Crystal  Space group  Case  Functional  Remark  Result
InGaZnO4  P2/m  P on O's site, with its cations ordered, in its lowest form at each charge  DFT (r2SCAN)  not checked against measurements  minimum principal component of the elastic dipole tensor, charge state +1, Fermi level at the valence band maximum (positive for expansion) 7.5 eV; elastic dipole P$_{mid}$ (intermediate eigenvalue, positive for outward expansion of the crystal), charge +1, E$_F$ = VBM 15.5 eV; largest principal elastic dipole component, q = +1, Fermi level referenced to and set at the VBM (positive sign for lattice dilation) 30.3 eV
diamond-cubic Ge  Fd-3m  Cu on Ge's site, in its lowest form at each charge  hybrid DFT (HSE06)  -  minimum principal component of the elastic dipole tensor, charge state -2, Fermi level at the valence band maximum (positive for expansion) -4.3 eV; elastic dipole P$_{mid}$ (intermediate eigenvalue, positive for outward expansion of the crystal), charge -2, E$_F$ = VBM 1.5 eV; largest principal elastic dipole component, q = -2, Fermi level referenced to and set at the VBM (positive sign for lattice dilation) 1.5 eV
C  Fd-3m  Be on C's site, in its lowest form at each charge  hybrid DFT (HSE06)  -  minimum principal component of the elastic dipole tensor, charge state -1, Fermi level at the valence band maximum (positive for expansion) 6.8 eV; elastic dipole P$_{mid}$ (intermediate eigenvalue, positive for outward expansion of the crystal), charge -1, E$_F$ = VBM 14.6 eV; largest principal elastic dipole component, q = -1, Fermi level referenced to and set at the VBM (positive sign for lattice dilation) 14.6 eV
wurtzite AlN  No. 186  technetium at the aluminum position ($\mathrm{Tc_{Al}}$), most stable geometry for each charge state  hybrid DFT (HSE06)  not checked against measurements  minimum principal component of the elastic dipole tensor, charge state +2, Fermi level at the valence band maximum (positive for expansion) 0.9 eV; elastic dipole P$_{mid}$ (intermediate eigenvalue, positive for outward expansion of the crystal), charge +2, E$_F$ = VBM 0.9 eV; largest principal elastic dipole component, q = +2, Fermi level referenced to and set at the VBM (positive sign for lattice dilation) 14.2 eV
3C-SiC  No. 216  nitrogen interstitial ($\mathrm{N_{i}}$), most stable geometry for each charge state  DD-r2SCAN  the spin is unsure; not checked against measurements  minimum principal component of the elastic dipole tensor, charge state +1, Fermi level at the valence band maximum (positive for expansion) 5.8 eV; elastic dipole P$_{mid}$ (intermediate eigenvalue, positive for outward expansion of the crystal), charge +1, E$_F$ = VBM 14.5 eV; largest principal elastic dipole component, q = +1, Fermi level referenced to and set at the VBM (positive sign for lattice dilation) 25.4 eV
monoclinic HfO2  P21/c  Mg on Hf's site next to a vacancy of O, in its lowest form at each charge  hybrid DFT (HSE06)  not checked against measurements  lowest eigenvalue of the elastic dipole tensor in charge state 0 (positive for lattice expansion) -6.1 eV; median of the three elastic dipole tensor eigenvalues for the defect with charge 0 (positive when the crystal tends to expand) -3.0 eV; P$_1$ in the 0 charge state (elastic dipole principal values ordered P$_1$ ≥ P$_2$ ≥ P$_3$, positive for dilatation of the crystal) 1.5 eV
B4 ZnO  -  lithium interstitial ($\mathrm{Li_{i}}$), most stable geometry for each charge state  DD-r2SCAN  not checked against measurements  minimum principal component of the elastic dipole tensor, charge state +1, Fermi level at the valence band maximum (positive for expansion) 4.8 eV; elastic dipole P$_{mid}$ (intermediate eigenvalue, positive for outward expansion of the crystal), charge +1, E$_F$ = VBM 6.1 eV; largest principal elastic dipole component, q = +1, Fermi level referenced to and set at the VBM (positive sign for lattice dilation) 6.1 eV
low quartz (SiO$_2$)  -  fluorine at the oxygen position paired with a vacancy on the silicon sublattice ($\mathrm{F_{O}}$–$\mathrm{V_{Si}}$), most stable geometry for each charge state  DD-r2SCAN  depends on the cell's size; not checked against measurements  minimum principal component of the elastic dipole tensor, charge state -1, Fermi level at the valence band maximum (positive for expansion) -15.8 eV; elastic dipole P$_{mid}$ (intermediate eigenvalue, positive for outward expansion of the crystal), charge -1, E$_F$ = VBM 4.8 eV; largest principal elastic dipole component, q = -1, Fermi level referenced to and set at the VBM (positive sign for lattice dilation) 7.5 eV
HfZrO$_4$  No. 7  hydrogen interstitial paired with an oxygen interstitial ($\mathrm{H_{i}}$–$\mathrm{O_{i}}$), ordered alloy, ground-state structure in each charge state  hybrid DFT (HSE06)  not checked against measurements  minimum principal component of the elastic dipole tensor, charge state -1, Fermi level at the valence band maximum (positive for expansion) 7.4 eV; elastic dipole P$_{mid}$ (intermediate eigenvalue, positive for outward expansion of the crystal), charge -1, E$_F$ = VBM 12.4 eV; largest principal elastic dipole component, q = -1, Fermi level referenced to and set at the VBM (positive sign for lattice dilation) 18.8 eV
diamond cubic Si  No. 227  gold interstitial ($\mathrm{Au_{i}}$), ground-state configuration along the migration path  DFT-PBEsol  the same calculation in r2SCAN missed its lab check  minimum principal component of the elastic dipole tensor, charge state +1, Fermi level at the valence band maximum (positive for expansion) 8.5 eV; elastic dipole P$_{mid}$ (intermediate eigenvalue, positive for outward expansion of the crystal), charge +1, E$_F$ = VBM 11.5 eV; largest principal elastic dipole component, q = +1, Fermi level referenced to and set at the VBM (positive sign for lattice dilation) 11.5 eV
m-ZrO$_2$  -  oxygen–zirconium divacancy ($\mathrm{V_{O}}$–$\mathrm{V_{Zr}}$), most stable geometry for each charge state  DD-r2SCAN  not checked against measurements  minimum principal component of the elastic dipole tensor, charge state -2, Fermi level at the valence band maximum (positive for expansion) 0.3 eV; elastic dipole P$_{mid}$ (intermediate eigenvalue, positive for outward expansion of the crystal), charge -2, E$_F$ = VBM 3.7 eV; largest principal elastic dipole component, q = -2, Fermi level referenced to and set at the VBM (positive sign for lattice dilation) 10.6 eV
Si2N2O  Cmc21  vacancy of O, in its lowest form at each charge  DFT (r2SCAN)  not checked against measurements  lowest eigenvalue of the elastic dipole tensor in charge state 0 (positive for lattice expansion) -17.6 eV; median of the three elastic dipole tensor eigenvalues for the defect with charge 0 (positive when the crystal tends to expand) -5.1 eV; P$_1$ in the 0 charge state (elastic dipole principal values ordered P$_1$ ≥ P$_2$ ≥ P$_3$, positive for dilatation of the crystal) -2.9 eV
bixbyite In$_2$O$_3$  No. 206  palladium at the indium position ($\mathrm{Pd_{In}}$), most stable geometry for each charge state  DD-r2SCAN  the supercell may bias an open shell's anisotropy; not checked against measurements  lowest eigenvalue of the elastic dipole tensor in charge state 0 (positive for lattice expansion) -7.0 eV; median of the three elastic dipole tensor eigenvalues for the defect with charge 0 (positive when the crystal tends to expand) -3.8 eV; P$_1$ in the 0 charge state (elastic dipole principal values ordered P$_1$ ≥ P$_2$ ≥ P$_3$, positive for dilatation of the crystal) -1.3 eV
beta-Si$_3$N$_4$  -  palladium interstitial ($\mathrm{Pd_{i}}$), ground-state configuration along the migration path  hybrid DFT (HSE06)  not checked against measurements  lowest eigenvalue of the elastic dipole tensor in charge state 0 (positive for lattice expansion) 4.4 eV; median of the three elastic dipole tensor eigenvalues for the defect with charge 0 (positive when the crystal tends to expand) 4.4 eV; P$_1$ in the 0 charge state (elastic dipole principal values ordered P$_1$ ≥ P$_2$ ≥ P$_3$, positive for dilatation of the crystal) 5.5 eV
wurtzite GaN  No. 186  potassium at the gallium position ($\mathrm{K_{Ga}}$), most stable geometry for each charge state  hybrid DFT (HSE06)  not checked against measurements  minimum principal component of the elastic dipole tensor, charge state -1, Fermi level at the valence band maximum (positive for expansion) 17.7 eV; elastic dipole P$_{mid}$ (intermediate eigenvalue, positive for outward expansion of the crystal), charge -1, E$_F$ = VBM 18.3 eV; largest principal elastic dipole component, q = -1, Fermi level referenced to and set at the VBM (positive sign for lattice dilation) 20.5 eV
MgO  Fm-3m  interstitial H next to interstitial H, in its lowest form at each charge  DD-r2SCAN  the pair may not be bound; not checked against measurements  minimum principal component of the elastic dipole tensor, charge state -2, Fermi level at the valence band maximum (positive for expansion) 21.7 eV; elastic dipole P$_{mid}$ (intermediate eigenvalue, positive for outward expansion of the crystal), charge -2, E$_F$ = VBM 27.8 eV; largest principal elastic dipole component, q = -2, Fermi level referenced to and set at the VBM (positive sign for lattice dilation) 28.4 eV
rutile GeO$_2$  -  nitrogen at the oxygen position paired with a vacancy on the oxygen sublattice ($\mathrm{N_{O}}$–$\mathrm{V_{O}}$), most stable geometry for each charge state  hybrid DFT (HSE06)  not checked against measurements  minimum principal component of the elastic dipole tensor, charge state +1, Fermi level at the valence band maximum (positive for expansion) 0.2 eV; elastic dipole P$_{mid}$ (intermediate eigenvalue, positive for outward expansion of the crystal), charge +1, E$_F$ = VBM 7.1 eV; largest principal elastic dipole component, q = +1, Fermi level referenced to and set at the VBM (positive sign for lattice dilation) 11.0 eV
C16 CuAl$_2$  -  iron at the aluminum position ($\mathrm{Fe_{Al}}$)  RPBE  not checked against measurements  lowest principal value of the force dipole tensor (positive when it dilates the crystal) -5.1 eV; median of the three elastic dipole tensor eigenvalues (positive when the crystal tends to expand) -2.7 eV; largest principal value of the elastic dipole tensor (positive for lattice expansion) -1.5 eV
B1 ZrN  -  phosphorus at the nitrogen position paired with a vacancy on the nitrogen sublattice ($\mathrm{P_{N}}$–$\mathrm{V_{N}}$), ground-state configuration along the migration path  RPBE  not checked against measurements  lowest principal value of the force dipole tensor (positive when it dilates the crystal) 16.6 eV; median of the three elastic dipole tensor eigenvalues (positive when the crystal tends to expand) 19.5 eV; largest principal value of the elastic dipole tensor (positive for lattice expansion) 19.5 eV
anatase TiO2  I41/amd  interstitial In, in the lowest form on its migration path  hybrid DFT (HSE06)  not checked against measurements  minimum principal component of the elastic dipole tensor, charge state +3, Fermi level at the valence band maximum (positive for expansion) 27.3 eV; elastic dipole P$_{mid}$ (intermediate eigenvalue, positive for outward expansion of the crystal), charge +3, E$_F$ = VBM 36.9 eV; largest principal elastic dipole component, q = +3, Fermi level referenced to and set at the VBM (positive sign for lattice dilation) 38.0 eV
BN  F-43m  B on N's site, in its lowest form at each charge  DFT (r2SCAN)  not checked against measurements  minimum principal component of the elastic dipole tensor, charge state -1, Fermi level at the valence band maximum (positive for expansion) 7.3 eV; elastic dipole P$_{mid}$ (intermediate eigenvalue, positive for outward expansion of the crystal), charge -1, E$_F$ = VBM 14.2 eV; largest principal elastic dipole component, q = -1, Fermi level referenced to and set at the VBM (positive sign for lattice dilation) 14.2 eV
α-Al$_2$O$_3$  -  chromium at the aluminum position ($\mathrm{Cr_{Al}}$), most stable geometry for each charge state  DD-r2SCAN  the supercell may bias an open shell's anisotropy; not checked against measurements  minimum principal component of the elastic dipole tensor, charge state +1, Fermi level at the valence band maximum (positive for expansion) 0.4 eV; elastic dipole P$_{mid}$ (intermediate eigenvalue, positive for outward expansion of the crystal), charge +1, E$_F$ = VBM 0.4 eV; largest principal elastic dipole component, q = +1, Fermi level referenced to and set at the VBM (positive sign for lattice dilation) 8.4 eV
β-Ga$_2$O$_3$  -  yttrium at the gallium position ($\mathrm{Y_{Ga}}$), most stable geometry for each charge state  hybrid DFT (HSE06)  not checked against measurements  lowest eigenvalue of the elastic dipole tensor in charge state 0 (positive for lattice expansion) 12.9 eV; median of the three elastic dipole tensor eigenvalues for the defect with charge 0 (positive when the crystal tends to expand) 14.1 eV; P$_1$ in the 0 charge state (elastic dipole principal values ordered P$_1$ ≥ P$_2$ ≥ P$_3$, positive for dilatation of the crystal) 17.1 eV
cubic GaAs  -  hydrogen interstitial ($\mathrm{H_{i}}$), ground-state configuration along the migration path  hybrid DFT (HSE06)  the same calculation in r2SCAN missed its lab check  minimum principal component of the elastic dipole tensor, charge state -1, Fermi level at the valence band maximum (positive for expansion) 0.8 eV; elastic dipole P$_{mid}$ (intermediate eigenvalue, positive for outward expansion of the crystal), charge -1, E$_F$ = VBM 1.7 eV; largest principal elastic dipole component, q = -1, Fermi level referenced to and set at the VBM (positive sign for lattice dilation) 1.7 eV